Computed values

P42/mnm IrO2(110) on R-3c TeO3(12-32)
functional: r²SCAN+rVV10
remark: this method failed a lab check: work of separation
separation work: 1.70 J m⁻²

orthorhombic scandium digermanide (021)/cubic zinc sulfide (110) interface, fit 2
functional: r²SCAN+rVV10
smallest cross-interface atomic separation: 2.31 Å
interface dipole potential: 0.248 eV

cubic lithium sulfide (110)/tetragonal silver indium sulfide (110) interface
functional: r²SCAN+rVV10
separation work: 1.12 J m⁻²
smallest cross-interface atomic separation: 2.38 Å
interface dipole potential: -1.13 eV

cubic potassium magnesium fluoride (100)/monoclinic alumina(100) interface
functional: r²SCAN+rVV10 with HSE06 band edges
VBO (KMgF₃ relative to Al₂O₃): -2.45 eV
CBO (KMgF₃ relative to Al₂O₃): 0.705 eV

rhombohedral barium hexafluorotitanate (112̄0)/monoclinic strontium metasilicate (101̄) interface
functional: r²SCAN+rVV10 with HSE06 band edges
VBO (BaTiF₆ relative to SrSiO₃): -2.66 eV
CBO (BaTiF₆ relative to SrSiO₃): -2.48 eV

Ti₃NbC₃H [R3m, no. 160]
functional: DFT-r2SCAN
magnetic moment per atom: 0.0 μB/atom

hexagonal Ti₂AlC(0001)/trigonal lanthanum oxysulfide (0001) interface
functional: r²SCAN+rVV10
smallest cross-interface atomic separation: 2.02 Å
interface dipole potential: 2.82 eV

amorphous alumina/SbTa interface
functional: r²SCAN with HSE06 band edges
remark: a learned potential made the glass; doubtful
p-type barrier height: 3.67 eV

ZrTi3Fe4Sb4 [P-43m]
functional: DFT-r2SCAN
formation energy from the elements: -0.4 eV per atom

β-Al₀.₂₅In₀.₅Ga₁.₂₅O₃/β-In₀.₂₅Al₀.₇₅GaO₃ heterojunction grown on β-Al₀.₂₅In₀.₂₅Ga₁.₅O₃(010)
functional: a dielectric-dependent hybrid with spin–orbit coupling
remark: this method failed a lab check: barrier for holes
VBO (β-Al0.25In0.5Ga1.25O3 relative to β-In0.25Al0.75GaO3): 0.125 eV

F-43m GaN(110) on Fd-3m MgSc2S4(110)
functional: r²SCAN+rVV10
separation work: 1.08 J m⁻²
smallest cross-interface atomic separation: 2.01 Å
interface dipole potential: -0.0247 eV

Ta₄CO [P3̄m1, no. 164]
functional: DFT-r2SCAN
mean atomic volume: 14 Å³ per atom